Computed values

ordered Ga$_{0.75}$Al$_{0.25}$P [Cm] / r2SCAN+D3(BJ) (remark: doubtful: it includes the strain energy of another functional's geometry) / formation energy: -0.5 eV per atom